bare AlN(10-10), B atom (in B2H6; bonded to 4 H, and to Al of the surface) of reacted B2H6 (rearranged), coverage 1.08 per nm²
functional: r2SCAN+rVV10
remark: other products may be lower
shortest bond length B-H: 1.19 Å
longest bond length B-H: 1.30 Å
bond length B-Al (to the surface): 2.35 Å
height above the adsorbate-free surface's top heavy atom: 2.3 Å